DFT results

When Al on Hf's site in a stack of orthorhombic Hf0.5Zr0.5O2 between W(001) electrodes (3.1 Å from the electrode's outer plane at interface 1, in the orthorhombic Hf0.5Zr0.5O2, at a site bonded to 6 O, 7.5×10¹³ per cm²) is calculated with PBEsol (remark: one site in one model), the Bader electron transfer from the defect to the electrode is -0.34 and the atoms-in-molecules (AIM) net charge on the aluminum atom is 2.52 e. We ran HSE06 on N on O's site in a stack of amorphous ZrO2 between TiN(001) electrodes (2.1 Å from the electrode's outer plane at interface 1, at a site bonded to 1 Ti + 3 Zr, 8.6×10¹³ per cm²) (remark: one site in one model; includes another atom's leaving its site) and found that its Bader electron transfer from the defect to the electrode is 0.36 and its atoms-in-molecules (AIM) net charge on the nitrogen atom is -1.73 e. We ran r²SCAN on F-for-O substitution in the amorphous HfO<sub>2</sub> layer of an W(110)-electrode stack (2.1 Å from the terminating plane of the electrode at interface 1, local bonding 1 Hf + 3 W, density per area 8.8×10¹³ cm⁻²) (remark: one site in one model; the defect moves or rebonds away from this site) and found that its Bader electron transfer from the defect to the electrode is 0.51, its nearest-neighbor distance of the F atom, to Hf is 2.18 Å and its atoms-in-molecules (AIM) net charge on the fluorine atom is -0.81 e. When La_Hf in the TaC(001)–m-HfO<sub>2</sub>(001)–TaC(001) capacitor stack (2.6 Å from the terminating plane of the electrode at interface 1, local bonding 1 C + 5 O, density per area 7.5×10¹³ cm⁻²) is calculated with LAK (remark: one site in one model; includes another atom's leaving its site), the Bader electron transfer from the defect to the electrode is -0.32 and the atoms-in-molecules (AIM) net charge on the lanthanum atom is 1.96 e. We ran HSE06 on La on Hf's site in a stack of amorphous HfO2 between Pt(111) electrodes (2.6 Å from the electrode's outer plane at interface 1, at a site bonded to 6 O, 9.9×10¹³ per cm²) (remark: one site in one model; includes another atom's leaving its site; run without spin) and found that its Bader electron transfer from the defect to the electrode is -0.59 and its atoms-in-molecules (AIM) net charge on the lanthanum atom is 2.15 e. We ran r²SCAN on interstitial O in a stack of amorphous Al2O3 between TaN(001) electrodes (1.8 Å from the electrode's outer plane at interface 2, 8.0×10¹³ per cm²) (remark: one site in one model) and found that its Bader electron transfer from the defect to the electrode is -0.46, its nearest-neighbor distance of the O atom, to Al is 1.7 Å and its atoms-in-molecules (AIM) net charge on the oxygen atom is -1.61 e. When an oxygen vacancy in a TaN(001)/m-HfO<sub>2</sub>(001)/TaN(001) electrode stack (1.9 Å from the terminating plane of the electrode at interface 2, local bonding 2 Hf + 1 Ta, density per area 7.5×10¹³ cm⁻²) is calculated with PBEsol (remark: one site in one model; includes another atom's leaving its site), the Bader electron transfer from the defect to the electrode is 0.88. We ran r²SCAN on an oxygen vacancy in a TiN(001)/a-Al<sub>2</sub>O<sub>3</sub>/TiN(001) electrode stack (interface 1, a-Al<sub>2</sub>O<sub>3</sub> side, 3.8 Å from the electrode's surface plane, site bonded to 3 Al, 8.6×10¹³ /cm²) (remark: one site in one model; unstable Bader basins) and found that its Bader electron transfer from the defect to the electrode is 0.04. We ran LAK on V_O in TiN(001)/a-HfO<sub>2</sub>/TiN(001) with 5.2×10¹⁴ cm⁻² extra O (2.1 Å from the terminating plane of the electrode at interface 2, local bonding 2 Hf + 1 Ti, density per area 8.6×10¹³ cm⁻²) (remark: one site in one model; includes another atom's leaving its site) and found that its Bader electron transfer from the defect to the electrode is 0.82. We ran LAK on H replacing O in the TaN(001) / a-SiO<sub>2</sub> / TaN(001) stack with 4.0 O atoms per nm² in excess (2.6 Å from the terminating plane of the electrode at interface 1, local bonding 1 Si + 1 Ta, density per area 8.0×10¹³ cm⁻²) (remark: one site in one model) and found that its Bader electron transfer from the defect to the electrode is 0.59 and its atoms-in-molecules (AIM) net charge on the hydrogen atom is -0.74 e. We ran PBEsol on Y on Si's site in a stack of amorphous SiO2 between Ru(0001) electrodes with 1.1 more O per nm² (2.6 Å from the electrode's outer plane at interface 1, at a site bonded to 4 O, 10.5×10¹³ per cm²) (remark: one site in one model) and found that its Bader electron transfer from the defect to the electrode is -0.24 and its atoms-in-molecules (AIM) net charge on the yttrium atom is 2.11 e. When interstitial H in a stack of orthorhombic Hf0.5Zr0.5O2 between TiN(111) electrodes with 5.6 more O per nm² (8.1 Å from the electrode's outer plane at interface 1, in the orthorhombic Hf0.5Zr0.5O2, 6.3×10¹³ per cm²) is calculated with r²SCAN (remark: one site in one model), the Bader electron transfer from the defect to the electrode is -0.35, the atoms-in-molecules (AIM) net charge on the hydrogen atom is -0.55 e and the nearest-neighbor distance of the H atom, to Zr is 2 Å. When an O vacancy in a stack of amorphous Al2O3 between Mo(110) electrodes with 6.2 more O per nm² (1.2 Å from the electrode's outer plane at interface 1, at a site bonded to 1 Al + 3 Mo, 8.9×10¹³ per cm²) is calculated with PBEsol (remark: one site in one model), the Bader electron transfer from the defect to the electrode is 0.99. When an O vacancy in a stack of amorphous Al2O3 between Ru(0001) electrodes (5.5 Å from the electrode's outer plane at interface 2, in the amorphous Al2O3, at a site bonded to 3 Al, 10.5×10¹³ per cm²) is calculated with LAK (remark: one site in one model), the Bader electron transfer from the defect to the electrode is 1.37. When F interstitial in a stack of amorphous SiO<sub>2</sub> between two TiN(001) electrodes with 1.7 more O per nm² (interface #1, 2.0 Å from the electrode's outermost atomic layer, 8.6×10¹³/cm²) is calculated with PBEsol (remark: one site in one model), the Bader electron transfer from the defect to the electrode is -0.68 and the atoms-in-molecules (AIM) net charge on the fluorine atom is -0.82 e. When an oxygen vacancy in a Ti<sub>3</sub>AlC(001)/a-HfO<sub>2</sub>/Ti<sub>3</sub>AlC(001) electrode stack (interface 1, a-HfO<sub>2</sub> side, 7.0 Å from the electrode's surface plane, site bonded to 4 Hf, 7.2×10¹³ /cm²) is calculated with r²SCAN (remark: one site in one model), the Bader electron transfer from the defect to the electrode is -0.02 and the shortest Hf···Hf distance across the vacancy site is 3.27 Å.